Simulation summary

| formula | symmetry | system | functional | remark | result |
|---|---|---|---|---|---|
| Mg4Ge2SnSiN8 | C2 | - | GGA-PBEsol | doubtful: it relaxed to a cell whose proportions differ from the given one's by over 8% | hole mass (harmonic mean over directions) 0.643 m_e; energy of mixing from Mg2GeSiN4 and Mg2GeSnN4 in the I-4 structure 23.30 meV/atom |
| KPb2C2O6F | P63/mmc | ultrathin sheet, 2-layer | vdW-DF-C09 | - | hole mass (harmonic mean over directions) 1.802 m_e |
| NaLiTe | P4/nmm | - | r²SCAN | doubtful | hole mass (harmonic mean over directions) 0.534 m_e |
| La4Y3ScO12 (lanthanum yttrium scandium oxide) | P-1 | - | GGA-PBEsol | doubtful | hole mass (harmonic mean over directions) 1.612 m_e |
| Sn2HfF8 | C2/m | sheet, 1 layer | WC | doubtful | hole mass (harmonic mean over directions) 1.775 m_e |
| Zn8S6TeSe | Pm | - | GGA-PBEsol | - | hole mass (harmonic mean over directions) 0.306 m_e; median energy of the optical transitions 5.662 eV; energy of mixing from Zn4S3Te and Zn4S3Se in the R3m structure 1.152 meV/atom |
| Sn3O4 | Pbam | - | r²SCAN | - | hole mass (harmonic mean over directions) 0.737 m_e; median energy of the optical transitions 5.800 eV |
| In4Al3GaS6Se2 | - | ultrathin sheet | TPSS | - | hole mass (harmonic mean over directions) 3.471 m_e |
| Na2Li2ZrS3O | Cm | - | r²SCAN | - | hole mass (harmonic mean over directions) 0.805 m_e |
| Bi2Sb2S3Se3 | Pmc21 | ultrathin sheet, 1L | rVV10 | - | hole mass (harmonic mean over directions) 1.124 m_e |
| GaAlSb2 (gallium aluminum antimonide) | Pmn21 | - | MS1 | - | hole mass (harmonic mean over directions) 0.148 m_e |
| Sn3Ge2S5Se5 | Cm | sheet, 1 layer | rVV10 | - | hole mass (harmonic mean over directions) 0.513 m_e |
| Pb2SiGeO6 | Fm-3m | - | GGA-PBEsol | - | hole mass (harmonic mean over directions) 0.471 m_e; shear modulus (Hill average) 120.9 GPa; Young's modulus (Hill average) 301.9 GPa; highest zone-centre vibration of the computed cell 745.4 cm⁻¹; energy of mixing from PbSiO3 and PbGeO3 in the Pm-3m structure -7.025 meV/atom; Poisson's ratio (Hill average) 0.248 |
| Ba2Zr3O8 (barium zirconium oxide) | C2/m | - | SG4 | doubtful | hole mass (harmonic mean over directions) 2.856 m_e |
| MgCd3SeTe3 | Pm | - | r²SCAN | - | hole mass (harmonic mean over directions) 0.273 m_e; shear modulus (Hill average) 14.33 GPa; Young's modulus (Hill average) 38.60 GPa; energy of mixing from Cd4SeTe3 and Mg4SeTe3 in the Amm2 structure 0.938 meV/atom; Poisson's ratio (Hill average) 0.347; longitudinal speed of sound in a polycrystal 3.445 km/s |
| La4AsN3 | Pm-3m | - | r²SCAN | doubtful: the gap is so narrow that the bands may be inverted | hole mass (harmonic mean over directions) 0.148 m_e |
| Ba3SrO8 | Fmmm | - | GGA-PBEsol | doubtful | hole mass (harmonic mean over directions) 0.970 m_e |
| C2N2H5Cl | Cmc21 | - | r²SCAN+D3(BJ) | doubtful | hole mass (harmonic mean over directions) 5.546 m_e |
| Mg2Ga2S5 (magnesium gallium sulfide) | P-3m1 | ultrathin sheet, 1L | rVV10 | - | hole mass (harmonic mean over directions) 0.566 m_e |
| Mg7ZnSeTe7 | Pmm2 | - | r²SCAN | - | hole mass (harmonic mean over directions) 0.498 m_e; shear modulus (Hill average) 15.09 GPa; Young's modulus (Hill average) 40.19 GPa; energy of mixing from Mg8SeTe7 and Zn8SeTe7 in the Pmm2 structure 6.541 meV/atom; Poisson's ratio (Hill average) 0.332; longitudinal speed of sound in a polycrystal 3.919 km/s |
| Na2CdSiSe4 | I-42m | - | GGA-PBEsol | - | hole mass (harmonic mean over directions) 0.872 m_e |
| Hf4SnS10 | C2/m | sheet, 1 layer | r²SCAN+D3(BJ) | - | hole mass (harmonic mean over directions) 0.371 m_e |
| InSbSe | Pm | - | rev-vdW-DF2 | - | hole mass (harmonic mean over directions) 0.568 m_e |
| Rb2YScS4 (rubidium yttrium scandium sulfide) | P-3m1 | - | GGA-PBEsol | - | hole mass (harmonic mean over directions) 0.622 m_e; shear modulus (Hill average) 29.59 GPa; Young's modulus (Hill average) 73.79 GPa; elastic constant C11 88.34 GPa; elastic constant C12 30.39 GPa |